DFT results

DFT-HSE06 predicts that LaRu2Si2N in I4/mmm has a lowest optical phonon at the zone centre (negative if imaginary) of 53.70 cm⁻¹. PET-OMAD-S (machine-learned potential) gives PtIn2 in Fm-3m (-1.2% biaxial strain in the (111) plane) a lowest optical phonon at the zone centre (negative if imaginary) of 135.8 cm⁻¹.